GGA-PBE predicts that ditantalum pentoxide (Cmmm, #65) ((001) biaxial strain, ε = +0.75%) has a lowest q = 0 optical phonon frequency ν_opt (minus sign if imaginary) of 14.03 cm^-1, a one-third of the trace of the high-frequency dielectric tensor of 5.464 and a mean long-wavelength refractive index of 2.337. As measured, unstrained Ta2O5 (phase not stated) has an electronic permittivity of 4.84 (from refractive index squared) and a refractive index of 2.28 (at 400 nm).
SevenNet-l3i5 (machine-learned potential) gives Ba₂TiPbO₆ (Fm3̄m, #225) a lowest q = 0 optical phonon frequency ν_opt (minus sign if imaginary) of 55.88 cm^-1.